Within r2SCAN, KAlGeO4 in I-4 (with the lattice vectors of KAlSiO4) is found to have an εs of 5.2. Within vdW-DF3-opt1, ZrIr2Ga in P4/mmm is found to have a volume per atom of 15.7 Å³ per atom. ZnAl4As4S in R3m was studied in PBEsol (remark: without LO-TO splitting), where its highest-frequency Γ mode without LO–TO splitting equals 442 1/cm. Within SevenNet-l3i5 (machine-learned potential), LiSrAs in P-6m2 (remark: without LO-TO splitting) is found to have a highest-frequency Γ mode without LO–TO splitting of 368 1/cm. LaAuZnGa2 in I-4m2 was studied in HSEsol (remark: without LO-TO splitting), where its highest-frequency Γ mode without LO–TO splitting equals 235 1/cm. ordered Sr0.75Ca0.25Cl2 in Pm-3m was studied in r2SCAN, where its average lattice thermal conductivity at room temperature equals 1.448 W/(m K) and its average κL at room temperature (isotopically pure) equals 1.452 W/(m K). NaS in R3m was studied in BLYP, where its theoretical bandgap equals 0.94 eV. Within MACE-MPA-0 (machine-learned potential), FePt4Ni4 in I4/mmm is found to have a heat of formation of -0.14 eV per atom.